First-principles data

Zr9Be8Si4Te3 (P-62m, hexagonal) / r²SCAN / shear modulus of elasticity 101 GPa / Young's modulus of elasticity 238 GPa
half-Heusler MnNiSb (F-43m, cubic) / r²SCAN / shear modulus of elasticity 56 GPa / Young's modulus of elasticity 144 GPa
BaTa2Se4 (Pmm2) / r²SCAN+rVV10 / shear modulus of elasticity 34.6 GPa / Young's modulus of elasticity 89.4 GPa
tetragonal tungsten monoboride / r²SCAN / shear modulus of elasticity 220.8 GPa / Young's modulus of elasticity 550 GPa [experimental value: WB (β, orthorhombic Bf CrB-type, Cmcm): Young's modulus = 608 GPa]
Cs2SnF6 (cesium hexafluorostannate(IV)) (P-3m1, trigonal) / r²SCAN+rVV10 / shear modulus of elasticity 15 GPa / Young's modulus of elasticity 38 GPa
MnFeGe4 (P4/nbm, tetragonal) / r²SCAN / shear modulus of elasticity 69.3 GPa / Young's modulus of elasticity 160 GPa
L21 Ni2ZrAl / r²SCAN / shear modulus of elasticity 36 GPa / Young's modulus of elasticity 100 GPa
LuCuSi (P63/mmc, hexagonal) / r²SCAN / shear modulus of elasticity 65 GPa / Young's modulus of elasticity 163 GPa
CuNi3O4 (Pm-3m, cubic) / r²SCAN / shear modulus of elasticity 87 GPa / Young's modulus of elasticity 230 GPa
LaPdAuInSb (P4/nmm) / r²SCAN / shear modulus of elasticity 28 GPa / Young's modulus of elasticity 77 GPa
ZrNiGa (Pnma, orthorhombic), spin polarization neglected / PBE / shear modulus of elasticity 55 GPa / Young's modulus of elasticity 146 GPa
IrGe (Cmc21) / r²SCAN / shear modulus of elasticity 66.9 GPa / Young's modulus of elasticity 180 GPa
KCrVO6 (P21, monoclinic) / r²SCAN+rVV10 / shear modulus of elasticity 19.8 GPa / Young's modulus of elasticity 50.7 GPa
YbO (ytterbium(II) oxide) (Fm-3m, cubic) / r²SCAN / shear modulus of elasticity 95.5 GPa / Young's modulus of elasticity 231 GPa
Na3AgAu2Bi2 (C2/m) / r²SCAN+rVV10 / shear modulus of elasticity 16 GPa / Young's modulus of elasticity 42 GPa
TlNb2CTe2 (P-3m1, trigonal) / r²SCAN / shear modulus of elasticity 25.6 GPa / Young's modulus of elasticity 67.2 GPa